Compound, Space group, Case, experimental value, Theory, Calculated smallest direct gap [eV]
monoclinic YAl₂BN₄, Pm, -, -, PBE0, 4.085
rhombohedral GeSb₂S₄, R3m, -, -, rev-vdW-DF2, 0.222
tetragonal ordered Ba₀.₅Sr₀.₅HfO₃, P4/mmm, -, -, HSEsol, 5.361
LiAlSn2O6, R3, +1.2% biaxial strain in the (0001) plane, -, DFT (PBEsol), 2.503
tetragonal LaLuAl₂O₆, P4/mmm, -, -, HSE06@PBE, 5.432
TiS2, P-3m1, +1.5% biaxial strain in the (0001) plane, -, r2SCAN+rVV10, 0.614
Mg4Se3Te, P3m1, +0.8% uniaxial strain along [1-100], -, HSE06@PBE, 2.443
Ga2PAs, P3m1, +1.6% biaxial strain in the (0001) plane, "GaP0.5As0.5 (alloy, F-43m): smallest direct gap = 2.04 eV (polycrystal, 1e+17 carriers per cm³, 300 K, electroreflectance)", HSE06@PBE, 1.345
wurtzite Si₀.₅Ge₀.₅, -, -0.8% equibiaxial strain in (0001), -, HSE06@PBE, 1.229
monoclinic ordered Sn₀.₁Si₀.₄Ge₀.₅, Cm, -, -, PW91, 0.501
half-Heusler TaFeSb, F4̄3m, -, -, HSE03, 2.190
monoclinic Cs₃TaNb₂O₉, Cm, keeping the Rb₃TaNb₂O₉ lattice, -, DFT (LDA), 2.267